First-principles data

r2SCAN meta-GGA gives Nb3Cr3N [Fd-3m] a net magnetization of 0.1 μB per atom.
HSE06 hybrid DFT gives ferroelectric LiTaO3 a net magnetization of 0.0 μB per atom.
r2SCAN meta-GGA predicts that icosahedral boron arsenide (B6As) has a net magnetization of 0.0 μB per atom.
HSE06 hybrid DFT gives PtCrO4 [Cmmm] a net magnetization of 0.0 μB per atom.
r2SCAN meta-GGA gives Mn2V3O8 [C2/m] a net magnetization of 0.0 μB per atom.
r2SCAN meta-GGA predicts that Co5Al [P-62m] has a net magnetization of 1.4 μB per atom.
r2SCAN+U predicts that Ni2V8O15 [C2/c] has a net magnetization of 0.4 μB per atom.
r2SCAN meta-GGA predicts that CeTiGe [P4/nmm] has a net magnetization of 0.8 μB per atom.
r2SCAN meta-GGA predicts that TaFeSi2 [Immm] has a net magnetization of 0.0 μB per atom.
r2SCAN+rVV10 gives Tl2SnF6 [P-3m1] a net magnetization of 0.0 μB per atom.
r2SCAN meta-GGA gives Sc4SiS2 [Cmmm] a net magnetization of 0.0 μB per atom.
r2SCAN+rVV10 gives Ag2HgGeTe4 [I-4] a net magnetization of 0.0 μB per atom.
r2SCAN+rVV10 gives (ClOF2)(AsF6) [Pna2_1] a net magnetization of 0.0 μB per atom.
r2SCAN meta-GGA gives NaFeAlH6 [F-43m] a net magnetization of 0.0 μB per atom.
r2SCAN meta-GGA predicts that C15 HfZn2 [Fd-3m] has a net magnetization of 0.3 μB per atom.
r2SCAN meta-GGA predicts that Y2S3 [C2/m] has a net magnetization of 0.0 μB per atom.
r2SCAN meta-GGA gives Pt2CuAl [P4/mmm] a net magnetization of 0.0 μB per atom.
r2SCAN meta-GGA predicts that FeIr10B3 [Fm-3m] has a net magnetization of 0.2 μB per atom.
r2SCAN+rVV10 predicts that (CH6N3)(N3O4) [P-1] has a net magnetization of 0.0 μB per atom.
r2SCAN+rVV10 predicts that Cu2CdSnTeSe3 [Cm] has a net magnetization of 0.0 μB per atom.
r2SCAN+U predicts that angelellite (Fe4O3(AsO4)2) has a net magnetization of 0.0 μB per atom.
r2SCAN+U gives ScWO4 [Cmmm] a net magnetization of 0.0 μB per atom.
r2SCAN meta-GGA gives ThSc2 [R-3m] a net magnetization of 0.0 μB per atom.
r2SCAN meta-GGA gives B2 PdAl [Pm-3m] a net magnetization of 0.0 μB per atom.